Relaxed structures from a DFT study of interstitial Co in Mg3CdTe4 (P-43m)

They can include metastable forms and reference structures, such as a clean host or a free molecule. Learned potentials proposed many of the starting structures, and made any amorphous part.

A periodic cell (6 Cd, 1 Co, 18 Mg and 24 Te atoms, charge -2, net moment 1 μB), relaxed in DD-RSH-CAM:
49
Lattice="6.4584 -6.4584 6.4584 6.4584 -6.4584 -6.4584 6.4584 12.9167 0" pbc="T T T"
Te 8.179 1.607 -4.863
Te 11.31 4.741 -4.868
Te 7.959 -4.799 -4.809
Te 11.199 -1.535 -4.735
Co 10.357 -3.918 -3.919
Mg 9.848 -6.498 -3.347
Mg 12.981 3.191 -3.275
Mg 9.728 6.4 -3.297
Mg 6.501 -3.135 -3.12
Mg 9.557 -0.044 -3.081
Te 4.893 1.577 -1.881
Te 8.169 -8.11 -1.722
Te 1.732 -1.686 -1.7
Te 14.568 -1.704 -1.711
Te 11.338 1.627 -1.686
Te 8.172 4.725 -1.743
Te 11.287 8.042 -1.699
Te 11.291 -4.826 -1.485
Te 7.893 -1.477 -1.449
Cd 6.52 -6.476 -0.093
Mg 16.18 -3.281 -0.074
Mg 9.595 -3.123 -0.081
Cd 12.951 -0.045 -0.085
Mg 3.377 3.07 -0.092
Mg 16.17 3.171 -0.074
Cd 6.515 6.361 -0.06
Cd 6.503 12.809 -0.056
Cd 13.011 -6.589 0.011
Mg 9.775 3.21 -0.039
Mg 9.74 9.612 -0.019
Cd 5.48 0.986 0.962
Te 11.277 -8.214 1.6
Te 8.114 -4.847 1.568
Te 4.89 -1.834 1.621
Te 11.314 -1.635 1.565
Te 8.296 1.614 1.608
Te 14.588 1.585 1.578
Te 11.362 4.816 1.585
Te 8.142 8.051 1.611
Mg 9.726 -6.493 3.098
Mg 12.961 -3.26 3.086
Mg 6.492 3.077 3.131
Mg 6.521 -3.315 3.225
Mg 9.769 -0.034 3.217
Mg 12.975 3.206 3.174
Mg 9.721 6.399 3.182
Te 8.203 -1.736 4.778
Te 11.359 1.641 4.764
Te 11.312 8.009 4.789

A periodic cell (6 Cd, 1 Co, 18 Mg and 24 Te atoms, charge -3), relaxed in DD-RSH-CAM:
49
Lattice="6.4584 -6.4584 6.4584 6.4584 -6.4584 -6.4584 6.4584 12.9167 0" pbc="T T T"
Te 11.354 4.725 -4.906
Te 7.949 -4.827 -4.813
Te 8.203 1.577 -4.829
Te 11.19 -1.541 -4.677
Co 10.298 -3.872 -3.826
Mg 9.796 -6.465 -3.322
Mg 12.987 3.163 -3.281
Mg 9.805 6.398 -3.329
Mg 6.569 -3.139 -3.097
Mg 9.53 -0.117 -3.017
Te 4.885 1.619 -1.863
Te 8.261 4.683 -1.85
Te 8.155 -8.126 -1.702
Te 1.769 -1.677 -1.732
Te 14.582 -1.699 -1.686
Te 11.35 1.598 -1.672
Te 11.306 8.058 -1.691
Te 11.308 -4.862 -1.477
Te 7.787 -1.417 -1.35
Mg 9.593 -3.113 -0.181
Cd 6.464 6.255 -0.157
Cd 6.513 -6.473 -0.08
Mg 16.187 -3.315 -0.058
Cd 12.96 -0.052 -0.062
Mg 9.764 3.193 -0.059
Mg 16.194 3.163 -0.074
Cd 13.02 -6.621 0.018
Mg 3.29 -3.287 -0.001
Mg 3.393 3.085 0
Cd 5.42 1.036 1.025
Te 8.134 -4.828 1.544
Te 11.293 -1.647 1.544
Te 11.283 -8.254 1.64
Te 8.254 1.649 1.616
Te 14.612 1.579 1.579
Te 11.343 4.817 1.572
Te 8.109 8.047 1.561
Te 4.865 -1.811 1.664
Mg 9.763 -6.46 3.081
Mg 12.965 -3.27 3.063
Mg 12.992 3.234 3.149
Mg 9.682 6.418 3.146
Mg 6.541 -3.3 3.213
Mg 9.765 -0.011 3.192
Mg 6.449 3.126 3.166
Te 11.349 1.699 4.701
Te 11.302 8.008 4.748
Te 8.246 -1.755 4.77
Cd 12.974 6.352 6.35

A periodic cell (6 Cd, 1 Co, 18 Mg and 24 Te atoms, charge +4, net moment 3 μB), relaxed in DD-RSH-CAM:
49
Lattice="6.4584 -6.4584 6.4584 6.4584 -6.4584 -6.4584 6.4584 12.9167 0" pbc="T T T"
Te 8.098 -4.806 -4.794
Te 11.252 -1.627 -4.792
Te 11.275 4.83 -4.782
Mg 9.695 -6.557 -3.223
Mg 6.316 -3.28 -3.185
Co 9.677 -3.221 -3.232
Mg 9.667 0.131 -3.211
Mg 12.89 3.255 -3.22
Mg 9.663 6.358 -3.176
Te 4.81 1.618 -1.66
Te 11.275 -4.778 -1.642
Te 1.673 -1.675 -1.631
Te 8.085 -1.661 -1.641
Te 14.636 -1.563 -1.59
Te 11.277 1.703 -1.602
Te 7.997 4.814 -1.635
Te 14.533 4.793 -1.616
Te 11.175 8.037 -1.572
Mg 9.747 -9.677 -0.091
Cd 6.585 -6.335 -0.1
Cd 12.771 -0.101 -0.122
Mg 3.218 3.239 -0.11
Mg 9.601 3.249 -0.066
Cd 6.53 6.612 -0.099
Cd 13.004 -6.592 0.119
Mg 9.687 -3.213 0.113
Mg 16.146 -3.205 0.063
Cd 6.355 0.134 0.113
Mg 9.656 9.681 0.064
Te 14.512 -4.793 1.627
Te 4.842 -1.654 1.629
Te 11.224 -8.126 1.658
Te 8.088 -4.841 1.69
Te 11.286 -1.59 1.691
Te 8.122 1.676 1.655
Te 14.646 1.717 1.71
Te 11.16 4.793 1.71
Te 8.046 8.127 1.677
Mg 6.48 -3.197 3.225
Mg 12.88 -3.248 3.226
Mg 9.681 0.04 3.246
Mg 9.676 -6.479 3.25
Mg 6.574 3.296 3.262
Mg 12.899 3.258 3.275
Mg 9.669 6.609 3.276
Te 4.9 -4.794 4.821
Te 8.091 -1.599 4.793
Te 11.223 1.707 4.819
Cd 12.817 6.322 6.368

A periodic cell (6 Cd, 1 Co, 18 Mg and 24 Te atoms, charge -1), relaxed in DD-RSH-CAM:
49
Lattice="6.4584 -6.4584 6.4584 6.4584 -6.4584 -6.4584 6.4584 12.9167 0" pbc="T T T"
Te 11.324 4.759 -4.864
Te 7.992 -4.806 -4.795
Te 11.238 -1.536 -4.794
Co 10.394 -3.914 -3.926
Mg 9.824 -6.525 -3.356
Mg 12.984 3.185 -3.274
Mg 9.722 6.408 -3.29
Mg 6.481 -3.142 -3.15
Mg 9.589 -0.02 -3.147
Te 4.882 1.573 -1.853
Te 8.158 -8.113 -1.714
Te 1.71 -1.69 -1.684
Te 14.571 -1.701 -1.696
Te 11.333 1.627 -1.699
Te 8.147 4.74 -1.702
Te 11.288 8.038 -1.7
Te 11.25 -4.802 -1.521
Te 7.972 -1.519 -1.545
Cd 6.51 -6.486 -0.075
Mg 16.194 -3.267 -0.071
Cd 12.948 -0.033 -0.068
Mg 3.357 3.077 -0.089
Mg 16.175 3.187 -0.072
Cd 6.547 6.379 -0.056
Cd 6.509 12.826 -0.053
Cd 12.99 -6.538 -0.037
Mg 9.586 -3.125 -0.033
Mg 9.776 3.197 -0.033
Mg 9.722 9.596 -0.029
Cd 5.48 0.99 0.986
Te 11.303 -8.158 1.564
Te 8.103 -4.854 1.585
Te 14.612 -4.848 1.557
Te 4.87 -1.84 1.598
Te 11.319 -1.637 1.583
Te 8.308 1.595 1.609
Te 14.594 1.598 1.583
Te 11.357 4.802 1.599
Te 8.133 8.006 1.612
Mg 9.722 -6.493 3.118
Mg 12.945 -3.271 3.11
Mg 6.53 3.089 3.115
Mg 6.501 -3.301 3.216
Mg 9.759 -0.052 3.223
Mg 12.964 3.186 3.191
Mg 9.735 6.386 3.207
Te 8.163 -1.712 4.798
Te 11.366 1.585 4.81
Te 11.322 8.013 4.809

A periodic cell (6 Cd, 1 Co, 18 Mg and 24 Te atoms, charge -2, net moment 3 μB), relaxed in DD-RSH-CAM:
49
Lattice="6.4584 -6.4584 6.4584 6.4584 -6.4584 -6.4584 6.4584 12.9167 0" pbc="T T T"
Te 8.188 1.605 -4.858
Te 11.303 4.74 -4.87
Te 7.96 -4.8 -4.798
Te 11.226 -1.528 -4.77
Co 10.341 -3.918 -3.912
Mg 9.852 -6.502 -3.348
Mg 12.977 3.191 -3.279
Mg 9.728 6.401 -3.295
Mg 6.503 -3.131 -3.114
Mg 9.576 -0.052 -3.096
Te 4.897 1.574 -1.885
Te 8.165 -8.112 -1.724
Te 1.727 -1.686 -1.696
Te 14.563 -1.707 -1.714
Te 11.338 1.628 -1.686
Te 8.162 4.737 -1.727
Te 11.288 8.039 -1.695
Te 11.295 -4.84 -1.487
Te 7.907 -1.469 -1.456
Cd 6.518 -6.48 -0.09
Mg 16.18 -3.28 -0.078
Mg 9.597 -3.129 -0.086
Cd 12.953 -0.044 -0.082
Mg 3.394 3.065 -0.079
Mg 16.173 3.174 -0.077
Cd 6.513 6.386 -0.062
Cd 13.013 -6.582 0.011
Mg 9.768 3.205 -0.036
Mg 9.739 9.615 -0.023
Cd 6.502 12.822 -0.049
Cd 5.464 0.991 0.971
Te 11.283 -8.212 1.602
Te 8.115 -4.849 1.569
Te 4.893 -1.837 1.619
Te 11.312 -1.638 1.566
Te 8.286 1.612 1.612
Te 14.592 1.586 1.576
Te 11.36 4.812 1.585
Te 8.143 8.052 1.605
Mg 9.727 -6.498 3.1
Mg 12.965 -3.26 3.089
Mg 6.471 3.08 3.122
Mg 6.522 -3.315 3.229
Mg 9.759 -0.04 3.216
Mg 12.98 3.207 3.174
Mg 9.716 6.395 3.181
Te 8.206 -1.742 4.789
Te 11.358 1.639 4.759
Te 11.304 8.007 4.784

A periodic cell (6 Cd, 1 Co, 18 Mg and 24 Te atoms, net moment 3 μB), relaxed in DD-RSH-CAM:
49
Lattice="6.4584 -6.4584 6.4584 6.4584 -6.4584 -6.4584 6.4584 12.9167 0" pbc="T T T"
Te 8.037 -4.864 -4.871
Te 8.092 1.627 -4.805
Te 11.258 4.79 -4.835
Mg 9.691 6.45 -3.254
Mg 9.66 -6.447 -3.225
Mg 6.419 -3.26 -3.243
Co 9.688 -3.245 -3.231
Mg 12.888 -3.232 -3.231
Mg 9.701 0.011 -3.239
Mg 12.901 3.22 -3.241
Te 4.791 1.645 -1.662
Te 8.12 4.784 -1.686
Te 11.304 -4.867 -1.589
Te 14.537 -1.653 -1.648
Te 8.073 -1.64 -1.634
Te 11.277 1.631 -1.633
Te 14.536 4.814 -1.647
Te 11.263 8.081 -1.634
Cd 6.522 6.5 -0.106
Cd 12.985 -6.557 0.041
Mg 9.683 -3.249 0.025
Mg 16.121 -3.245 -0.006
Cd 6.402 0.034 0.037
Cd 12.924 -0.01 -0.015
Mg 3.224 3.213 0.002
Mg 9.679 3.22 0
Mg 16.123 3.219 -0.011
Cd 12.894 6.433 -0.012
Mg 9.686 9.685 0.006
Te 11.252 -8.122 1.642
Te 8.066 -4.832 1.623
Te 11.269 -1.635 1.621
Te 14.546 1.623 1.626
Te 8.08 1.657 1.649
Te 11.262 4.814 1.632
Te 4.847 4.854 1.587
Te 8.09 8.105 1.628
Te 4.784 -1.636 1.666
Mg 9.669 -6.459 3.21
Mg 6.434 -3.24 3.218
Mg 12.894 -3.234 3.213
Mg 9.675 0.003 3.21
Mg 12.9 3.212 3.203
Mg 9.661 6.449 3.212
Te 8.118 -1.679 4.785
Te 11.249 1.649 4.791
Te 14.573 4.773 4.772
Te 11.241 8.099 4.792
Cd 12.858 6.367 6.353

A periodic cell (6 Cd, 1 Co, 18 Mg and 24 Te atoms, charge -1, atomic moments summing to 1.8 μB), relaxed in r2SCAN+rVV10 with forces of up to 0.12 eV/Å left:
49
Lattice="6.4584 -6.4584 6.4584 6.4584 -6.4584 -6.4584 6.4584 12.9167 0" pbc="T T T"
Te 8.16 1.609 -4.899
Te 11.321 4.769 -4.863
Te 8.013 -4.769 -4.768
Te 11.206 -1.557 -4.785
Co 10.39 -3.956 -3.973
Mg 9.868 -6.538 -3.36
Mg 12.976 3.191 -3.269
Mg 9.709 6.406 -3.284
Mg 6.474 -3.129 -3.132
Mg 9.584 -0.022 -3.132
Te 4.916 1.541 -1.861
Te 8.162 -8.098 -1.725
Te 1.712 -1.677 -1.671
Te 14.555 -1.707 -1.705
Te 11.327 1.628 -1.687
Te 8.134 4.739 -1.691
Te 11.283 8.034 -1.693
Te 11.249 -4.806 -1.533
Te 7.963 -1.506 -1.523
Cd 6.516 -6.479 -0.085
Mg 16.192 -3.264 -0.075
Cd 12.947 -0.035 -0.08
Mg 3.392 3.066 -0.118
Mg 16.17 3.19 -0.074
Cd 12.993 -6.533 -0.032
Mg 9.593 -3.125 -0.046
Cd 0.072 -0.071 -0.026
Mg 9.767 3.2 -0.016
Cd 6.53 6.361 -0.033
Mg 9.723 9.6 -0.018
Cd 5.452 0.997 0.974
Te 11.305 -8.156 1.559
Te 8.108 -4.856 1.577
Te 4.917 -1.83 1.569
Te 11.316 -1.627 1.578
Te 8.268 1.573 1.587
Te 14.588 1.594 1.576
Te 11.367 4.808 1.598
Te 8.127 8.009 1.617
Mg 9.718 -6.496 3.112
Mg 12.945 -3.263 3.1
Mg 6.502 3.076 3.109
Mg 6.51 -3.305 3.225
Mg 9.748 -0.041 3.224
Mg 12.974 3.189 3.195
Mg 9.735 6.383 3.21
Te 8.166 -1.71 4.809
Te 11.371 1.583 4.814
Te 11.328 8.012 4.817

A periodic cell (6 Cd, 18 Mg and 24 Te atoms), relaxed in DD-RSH-CAM:
48
Lattice="6.4584 -6.4584 6.4584 6.4584 -6.4584 -6.4584 6.4584 12.9167 0" pbc="T T T"
Te 8.098 -4.819 -4.826
Te 11.28 -1.635 -4.829
Te 8.092 1.641 -4.825
Te 11.279 4.82 -4.82
Mg 9.692 -6.457 -3.24
Mg 6.459 -3.226 -3.236
Mg 9.69 0.008 -3.241
Mg 6.455 3.224 -3.22
Mg 12.917 3.231 -3.227
Mg 9.687 6.455 -3.224
Te 8.108 -1.648 -1.651
Te 14.551 -1.646 -1.652
Te 8.106 -8.094 -1.644
Te 4.825 -4.822 -1.64
Te 11.283 -4.826 -1.644
Te 4.825 1.623 -1.635
Te 11.282 1.635 -1.637
Te 17.736 1.636 -1.634
Te 8.1 4.816 -1.634
Te 8.094 11.273 -1.639
Mg 9.69 -9.685 0.005
Cd 12.921 -6.459 -0.011
Mg 9.692 -3.232 -0.005
Mg 16.142 -3.224 -0.002
Cd 0 -0.002 -0.001
Cd 6.468 -0.038 -0.018
Cd 12.921 -0.013 -0.007
Mg 3.237 3.224 -0.004
Mg 9.682 3.216 0.005
Cd 12.921 6.448 -0.004
Cd 6.464 6.46 -0.002
Mg 9.684 9.68 -0.004
Te 11.281 -8.09 1.637
Te 8.097 -4.82 1.633
Te 4.823 -1.645 1.63
Te 11.279 -1.642 1.64
Te 8.088 1.617 1.629
Te 14.555 1.63 1.637
Te 11.279 4.814 1.636
Te 8.098 8.096 1.642
Mg 9.684 -6.458 3.23
Mg 6.456 -3.233 3.228
Mg 9.684 -0.002 3.23
Mg 6.456 3.219 3.213
Mg 12.915 3.219 3.229
Mg 9.694 6.455 3.229
Te 8.098 -1.646 4.82
Te 11.274 1.638 4.823
